r2SCAN+U run on cubic Ce₂O₃ finished: magnetisation = 0.26 T
r²SCAN run on La₂B₃C₂ in P2/m, #10 finished: magnetisation = 0.078 T, spin polarisation at Fermi level = -15 %
r2SCAN+rVV10 run on PbPaBr₆ in R3̄, #148 finished: magnetisation = 0.042 T
r²SCAN run on Ni2Rh5 in I4/mmm finished: magnetisation = 0.39 T, spin polarisation at Fermi level = -13 %
r2SCAN+rVV10 run on Ba₈Pd₃Ag in R3̄m, #166 finished: magnetisation = 0.016 T, spin polarisation at Fermi level = 31 %
r²SCAN run on CsNa₂NpF₆ in R3, #146 finished: magnetisation = 0.27 T
r²SCAN run on La₂Al₂Ge in Cmcm, #63 finished: magnetisation = 0.049 T, spin polarisation at Fermi level = 16 %
r2SCAN+rVV10 run on CsNpSe₃ in Pm3̄m, #221 finished: magnetisation = 0.14 T, spin polarisation at Fermi level = 100 %
r²SCAN run on Ni7Ge in P-6m2 finished: magnetisation = 0.51 T, spin polarisation at Fermi level = -72 %
r²SCAN run on SrIn₂NpF₈ in Pmmm, #47 finished: magnetisation = 0.16 T
r2SCAN+U run on NaCoH2BP2O9 in P21/c finished: magnetisation = 0.21 T
r2SCAN+U run on Cs₂KUF₈ in I4̄m2, #119 finished: magnetisation = 0.047 T
r²SCAN run on Sc₁₀In₃Sb₃ in P6̄2m, #189 finished: magnetisation = 0.038 T, spin polarisation at Fermi level = -12 %
r²SCAN run on Co2Ni3Cu in P-3m1 finished: magnetisation = 1.03 T, spin polarisation at Fermi level = -64 %
r2SCAN+U+rVV10 run on Cs3Cu2HgCl9 in P-3m1 finished: magnetisation = 0.028 T, spin polarisation at Fermi level = 13 %
r²SCAN run on NaCa₂PuO₆ in P2₁/c, #14 finished: magnetisation = 0.086 T
r²SCAN run on Sr₂PdAmO₆ in P2₁/c, #14 finished: magnetisation = 0.42 T, spin polarisation at Fermi level = 100 %
r2SCAN+U run on RbCoF₃ in Cmcm, #63 finished: magnetisation = 0.16 T
r²SCAN run on Zr2FeCo in Fm-3m finished: magnetisation = 0.23 T, spin polarisation at Fermi level = 37 %
r2SCAN+U run on NiNpF₆ in Fm3̄m, #225 finished: magnetisation = 0.40 T
r2SCAN+U+rVV10 run on MnI₃ in C2/m, #12 finished: magnetisation = 0.34 T, spin polarisation at Fermi level = 99 %
r²SCAN run on Rb₂MgNp₃O₁₂ in R3̄m, #166 finished: magnetisation = 0.037 T
r²SCAN run on Ca₆PS₄ in Cmcm, #63 finished: magnetisation = 0.043 T, spin polarisation at Fermi level = 10 %
r2SCAN+U run on Sr₂La₂Cr₃MoO₁₂ in C2/m, #12 finished: magnetisation = 0.098 T
r2SCAN+U+rVV10 run on RbCuAsCl₆ in C2, #5 finished: magnetisation = 0.046 T
r2SCAN+rVV10 run on Ce₂PCl₂ in P3̄m1, #164 finished: magnetisation = 0.19 T, spin polarisation at Fermi level = 26 %
r2SCAN+U run on Na₂CdMoF₈ in C2/m, #12 finished: magnetisation = 0.13 T
r²SCAN run on Ba₈MgZn₂ in C2/m, #12 finished: magnetisation = 0.027 T, spin polarisation at Fermi level = 14 %
r²SCAN run on Zr2Co3Ir in R-3m finished: magnetisation = 0.51 T, spin polarisation at Fermi level = -20 %
r2SCAN+U run on AgCr₂O₆ in P1̄, #2 finished: magnetisation = 0.087 T
r2SCAN+rVV10 run on C₂₀H₁₂CuN₂O₄ in C2/c, #15 finished: magnetisation = 0.030 T
r²SCAN run on Mn₂ZrAl in Fm3̄m, #225 finished: magnetisation = 1.03 T, spin polarisation at Fermi level = -26 %